Computed values

Task: estimate the HSE06 on r2SCAN+rVV10 geometries result for Ba,Ta co-doped antipolar orthorhombic Pbca ZrO2 with 6.25% Ba and 12.5% Ta on the cation sites (σ = 0, single SQS configuration, Zr26Ta4Ba2O64) (remark: not checked against measurements).
Answer: calculated electronic band gap (counting any defect levels) 4.41 eV

Task: estimate the LDA result for a heterobilayer of parallel GaSe-type AlS stacked on HfS2 in the AbC BccB configuration (stacking listed bottom to top, anions in uppercase, layers strained to a common in-plane lattice constant) (remark: not checked against measurements).
Answer: calculated electronic band gap 0.85 eV

Q: What does HSE06 on r2SCAN+rVV10 geometries give for Al0.75Sc0.25N (wurtzite), Zn content 2.08% and Zr content 2.08% of cation sites (no applied stress, one quasirandom Al34Sc12ZrZnN48 supercell, lowest-energy route found for polarity inversion of 48 f.u., path unconstrained)?
A: The calculated electronic band gap (at the transition state) is 4.01 eV.

Q: What does HSE06 on r2SCAN+rVV10 geometries give for Al-substituted anatase TiO2 with 2 Al on the Ti sublattice and 1 vacancy on the O sublattice per 32 f.u. (lowest in energy of the arrangements tried, relaxed to σ_ij = 0, C2/m space group) (remark: not checked against measurements)?
A: The calculated electronic band gap is 3.80 eV.

Task: estimate the HSE06 on r2SCAN+rVV10 geometries result for Pbcn HfO2 doped with La at a cation-site fraction of 6.25%, with O-site vacancy fractions of 1.56% compensating and 3.12% uncompensated (σ = 0, single SQS configuration, Hf30La2O61) (remark: not checked against measurements; an electronic state is unsure).
Answer: calculated electronic band gap (counting any defect levels) 0.99 eV

Task: estimate the rev-vdW-DF2 result for a bilayer of GaSe-type GaInS2 (S-In-Ga-S from the bottom) on PtSe2 in AbC BccB stacking (stacking listed bottom to top, anions in uppercase, layers strained to a common in-plane lattice constant) (remark: not checked against measurements).
Answer: calculated electronic band gap 1.10 eV

Task: estimate the HSE06 on r2SCAN+rVV10 geometries result for antipolar orthorhombic (Pbca) Hf0.5Zr0.5O2 with Se on 3.12% of the anion sites (σ = 0, single SQS configuration, Hf16Zr16O62Se2) (remark: not checked against measurements).
Answer: calculated electronic band gap (counting any defect levels) 3.21 eV

Q: What does HSE06 on r2SCAN+rVV10 geometries give for polar orthorhombic (Pca21) ZrO2 with Sr on 6.25% of the cation sites and W on 6.25% of the cation sites (stress-free, one quasi-random Zr28Sr2W2O64 cell, uniform polarization reversal with the polar and spacer layers swapping roles)?
A: The calculated electronic band gap (at the transition state) is 4.07 eV.

Task: estimate the r²SCAN result for layered hexagonal (held flat) AlN with Sb on 8.33% of the cation sites (stress-free, one quasi-random Al44Sb4N48 cell) (remark: the same calculation in HSE06 missed its lab check).
Answer: calculated electronic band gap (counting any defect levels) 0.73 eV

Task: estimate the LDA result for antipolar Pbca-ZrO2 with 12.5% of the host cations replaced by yttrium and 3.12% of the oxygen sites left vacant to compensate (film constrained in plane to the (001) net of the polar phase, biaxially strained by 0%, own lowest-energy orientation, alloy modeled by one Zr28Y4O62 SQS) (remark: not checked against measurements).
Answer: calculated electronic band gap (counting any defect levels) 3.69 eV

Q: What does HSE give for polar orthorhombic (Pca21) HfO2 with Ho on 12.5% of the cation sites and compensating vacancies on 3.12% of the O sites (stress-free, one quasi-random Hf28Ho4O62 cell) (remark: not checked against measurements; 4f levels left out)?
A: The calculated electronic band gap (counting any defect levels) is 5.43 eV.

Task: estimate the HSE06 on r2SCAN+rVV10 geometries result for zinc blende AlN with Zn on 16.7% of the cation sites and Ge on 16.7% of the cation sites (stress-free, one quasi-random Al32Zn8Ge8N48 cell) (remark: this method missed its lab check).
Answer: calculated electronic band gap (counting any defect levels) 3.62 eV

Q: What does LDA give for magnesium and silicon co-doped zinc blende Al0.67Sc0.33N, 2.08 at.% Mg and 2.08 at.% Si on the cation sublattice (σ = 0, single SQS configuration, Al30Sc16SiMgN48) (remark: the same calculation in HSE06 missed its lab check)?
A: The calculated electronic band gap (counting any defect levels) is 2.55 eV.

Q: What does HSE06 on r2SCAN+rVV10 geometries give for antipolar Pbca-HfO2 with 6.25% of the host cations replaced by scandium and 1.56% of the oxygen sites left vacant to compensate (film constrained in plane to the (111) net of the polar phase, biaxially strained by +3%, own lowest-energy orientation, alloy modeled by one Hf30Sc2O63 SQS) (remark: not checked against measurements)?
A: The calculated electronic band gap (counting any defect levels) is 5.09 eV.

Task: estimate the HSE result for polar orthorhombic (Pca21) HfO2 with Ca on 6.25% of the cation sites and Ta on 12.5% of the cation sites (stress-free, one quasi-random Hf26Ta4Ca2O64 cell) (remark: not checked against measurements).
Answer: calculated electronic band gap (counting any defect levels) 5.32 eV

Q: What does HSE06 on r2SCAN+rVV10 geometries give for wurtzite AlN with B on 4.17% of the cation sites and Y on 4.17% of the cation sites (stress-free, one quasi-random Al44B2Y2N48 cell, lowest unconstrained path found for polarization reversal in 48 formula units)?
A: The calculated electronic band gap (at the transition state) is 4.85 eV.